{"formula": "HfPtS4", "sg": "P2/m, #10", "xc": "r²SCAN+D3(BJ)", "unit cell dimension a [Å]": 5.782, "unit-cell parameter b [Å]": 3.594, "c-axis lattice parameter [Å]": 5.946, "mass density [g/cm³]": 6.747, "average nearest-neighbor distance ⟨d_NN⟩ [Å]": 2.439, "angle between the a and c axes of the conventional cell [degrees]": 91.66}
{"formula": "stannite Cu2ZnSnSe4", "case": "uniaxial [001] strain of -2%", "expt.": "unstrained Cu2ZnSnSe4 (stannite, I-42m): a = 5.681, c = 11.34 Å (300 K), density 5.67 g/cm³ (298 K)", "xc": "PBEsol", "unit cell dimension a [Å]": 5.711, "c-axis lattice parameter [Å]": 11.10, "mass density [g/cm³]": 5.751, "average nearest-neighbor distance ⟨d_NN⟩ [Å]": 2.418, "minimum first-shell distance around Se [Å]": 2.384, "d_max from Se to its first coordination shell [Å]": 2.589}
{"formula": "K2CoTiO4", "sg": "Pmm2", "case": "at 4 GPa", "xc": "PBEsol", "unit cell dimension a [Å]": 2.929, "unit-cell parameter b [Å]": 4.476, "c-axis lattice parameter [Å]": 6.968, "mass density [g/cm³]": 4.525, "average nearest-neighbor distance ⟨d_NN⟩ [Å]": 2.053, "minimum first-shell distance around K [Å]": 2.401}
{"formula": "InAlO3", "sg": "Cc, #9", "case": "uniaxial [010] strain of -1.5%", "xc": "PBE", "unit cell dimension a [Å]": 9.958, "unit-cell parameter b [Å]": 6.043, "c-axis lattice parameter [Å]": 5.462, "mass density [g/cm³]": 4.095, "average nearest-neighbor distance ⟨d_NN⟩ [Å]": 1.838, "minimum first-shell distance around In [Å]": 2.098}